Calculated properties

DD-RSH-CAM with spin-orbit coupling gives Ga2Sr3O6 (I4/mmm) a calculated excess of the least direct gap over the band gap by DD-RSH-CAM of 0.62 eV.

DD-RSH-CAM with spin-orbit coupling gives wolframite-type NbScO4 (P2/c) a calculated excess of the least direct gap over the band gap by DD-RSH-CAM of 0.06 eV.

DD-RSH-CAM with spin-orbit coupling predicts that weberite-type TaLa3O7 has a calculated excess of the least direct gap over the band gap by DD-RSH-CAM of 0.06 eV.

DD-RSH-CAM with spin-orbit coupling gives α-Zn2V2O7 (C2/c) a calculated excess of the least direct gap over the band gap by DD-RSH-CAM of 0.11 eV.

DD-RSH-CAM with spin-orbit coupling predicts that LuInO3 (P63cm) has a calculated excess of the least direct gap over the band gap by DD-RSH-CAM of 0.24 eV.

DD-RSH-CAM predicts that BeAl2O4 (Pnma) has a calculated excess of the least direct gap over the band gap by DD-RSH-CAM of 0.00 eV.

DD-RSH-CAM with spin-orbit coupling predicts that GeSi2O6 (C2/c) has a calculated excess of the least direct gap over the band gap by DD-RSH-CAM of 0.16 eV.

DD-RSH-CAM with spin-orbit coupling gives VCuRb2S4 (Fddd) a calculated excess of the least direct gap over the band gap by DD-RSH-CAM of 0.27 eV.

DD-RSH-CAM with spin-orbit coupling gives Bi2Ca2O5 (P-1) a calculated excess of the least direct gap over the band gap by DD-RSH-CAM of 0.10 eV.

DD-RSH-CAM with spin-orbit coupling gives GeAs2Se4 (R-3m) a calculated excess of the least direct gap over the band gap by DD-RSH-CAM of 0.09 eV.

DD-RSH-CAM with spin-orbit coupling gives defect chalcopyrite In2CdTe4 a calculated excess of the least direct gap over the band gap by DD-RSH-CAM of 0.00 eV.

DD-RSH-CAM with spin-orbit coupling predicts that Mg5SeS4 (R-3m) has a calculated excess of the least direct gap over the band gap by DD-RSH-CAM of 0.91 eV.

DD-RSH-CAM predicts that α-Li2O has a calculated excess of the least direct gap over the band gap by DD-RSH-CAM of 0.43 eV.

DD-RSH-CAM with spin-orbit coupling gives Be2MgSe3 (Cc) a calculated excess of the least direct gap over the band gap by DD-RSH-CAM of 0.42 eV.

DD-RSH-CAM gives Mg2V2O7 (P-1) a calculated excess of the least direct gap over the band gap by DD-RSH-CAM of 0.06 eV.

DD-RSH-CAM with spin-orbit coupling predicts that AgZnGaTe3 (C2221) has a calculated excess of the least direct gap over the band gap by DD-RSH-CAM of 0.00 eV.

DD-RSH-CAM with spin-orbit coupling gives MgCs2Te2 (Ibam) a calculated excess of the least direct gap over the band gap by DD-RSH-CAM of 0.11 eV.

DD-RSH-CAM with spin-orbit coupling predicts that MoNb4Ba7O20 (P3m1) has a calculated excess of the least direct gap over the band gap by DD-RSH-CAM of 0.04 eV.

DD-RSH-CAM with spin-orbit coupling predicts that SnHf3O8 (P2) has a calculated excess of the least direct gap over the band gap by DD-RSH-CAM of 0.12 eV.

DD-RSH-CAM with spin-orbit coupling predicts that CBrF3 (P2_1/c) has a calculated excess of the least direct gap over the band gap by DD-RSH-CAM of 0.02 eV.

DD-RSH-CAM with spin-orbit coupling predicts that Ti3Bi3LaO12 (Pc) has a calculated excess of the least direct gap over the band gap by DD-RSH-CAM of 0.27 eV.

DD-RSH-CAM with spin-orbit coupling predicts that Ga2SO9TeH2 (P2_1/m) has a calculated excess of the least direct gap over the band gap by DD-RSH-CAM of 0.05 eV.

DD-RSH-CAM predicts that pseudobrookite Ti2MgO5 has a calculated excess of the least direct gap over the band gap by DD-RSH-CAM of 0.06 eV.

DD-RSH-CAM with spin-orbit coupling predicts that Cs4MgBr6 (R-3c) has a calculated excess of the least direct gap over the band gap by DD-RSH-CAM of 0.00 eV.